Q: What does PBEsol on HSE06 geometries give for the Ti–Zr complex (Ti_Al–Zr_Al) in wurtzite AlN (charge +1, spin 1/2, about Cs symmetry, nucleus: Al with 4 N at 1.87 to 1.90 Å, 2.96 Å from the atom with the most spin, mean of 2 alike) (remark: the isotropic part lacks core polarization)?
A: The isotropic ²⁷Al hyperfine coupling a is 3.49 MHz and the axial ²⁷Al hyperfine coupling b (A∥ = a + 2b) is 0.50 MHz.

Task: estimate the DD-PBE0 on HSE06 geometries result for the La–Y complex (La_Al–Y_Al) in α-Al2O3 (charge +2, spin 1, about C1 symmetry, nucleus: Al with 5 O at 1.78 to 2.01 Å, 2.28 Å from the atom with the most spin) (remark: the isotropic part lacks core polarization).
Answer: isotropic ²⁷Al hyperfine coupling a -9.87 MHz and axial ²⁷Al hyperfine coupling b (A∥ = a + 2b) -0.17 MHz